First-principles data

crystal & system & method & remark & stable charge state at the VBM of 4H-SiC [e] & defect charge state with the Fermi level at the conduction band edge of 4H-SiC [e] \\
\hline
a Si vacancy near the interface of SiO2 on the polar faces of 4H-SiC (model 3) & 5.8 Å into the 4H-SiC from interface 1, the Si face, (0001), of 4H-SiC against SiO2, at a site bonded to 4 C & r2SCAN meta-GGA & one site in one model; shallow levels aren't counted; the defect moves or rebonds away from this site; includes a wider rearrangement of the stack & 2 & -3 \\